Calculated properties

monoclinic O1 Pb4 S3 (Pm) | r²SCAN (remark: doubtful: it includes the strain energy of another functional's geometry) | enthalpy of mixing ΔH_mix from the Pbcm end members PbO and PbS 112.6 meV per atom